DFT results

When CH3CH(CH3)OH* → CH3CH(CH3)O* + H* on Mo(110) precovered with 5.3 I/nm² (1.12 nm² cell) is calculated with optB88-vdW//rev-vdW-DF2 (remark: the same calculation in rev-vdW-DF2 missed its lab check on clean surfaces' barriers; any barrier to entering the layer is left out), the apparent activation energy relative to the gas-phase reactant is -0.28 eV.

When the reaction Ru(C2H5)Cp(CO)2* → Ru(CH3CH)Cp(CO)2* + H* on Ru(10-15) precovered with 8.9 O per nm² (1.69 nm² cell) is calculated with optB88-vdW//rev-vdW-DF2 (remark: the same calculation in rev-vdW-DF2 missed its lab check on clean surfaces' barriers; the layer has a lower arrangement that the search missed; the layer rearranges into a higher form than its reference, and a lower one may exist; the search may have missed a lower arrangement of the layer; any barrier to entering the layer is left out), the apparent activation energy relative to the gas-phase reactant is -1.16 eV.

When the O2* → 2O* step on Ir(211) precovered with hexafluoroacetylacetonate (hfac) at 1.6 per nm² (1.82 nm² cell, hfac: hexafluoroacetylacetonate) is calculated with rev-vdW-DF2 (remark: this method missed its lab check on clean surfaces' barriers; any barrier to entering the layer is left out), the apparent activation energy relative to the gas-phase reactant is -2.79 eV.

When the reaction Rh(EtCp)(cod)* → Rh(cyclo[CCH2CH2CHCHCH2CH2CH])(EtCp)* + H* on Rh(100) (cod: 1,5-cyclooctadiene) is calculated with optB88-vdW//rev-vdW-DF2 (remark: the same calculation in rev-vdW-DF2 missed its lab check; the path may rise further; only an estimate, as no saddle converged; further bonds break past the saddle), the apparent activation energy relative to the gas-phase reactant is -1.87 eV.

When AlH(CH3)2* dissociation to Al(CH3)2* and H* on the Al/Ni-terminated NiAl(110) surface with 22.4 preadsorbed Ni atoms per nm² (0.94 nm² cell) is calculated with rev-vdW-DF2 (remark: this method missed its lab check on clean surfaces' barriers), the apparent activation energy relative to the gas-phase reactant is -2.63 eV and the change in transition-state energy from the clean surface, with both energies relative to the gas is -0.92 eV.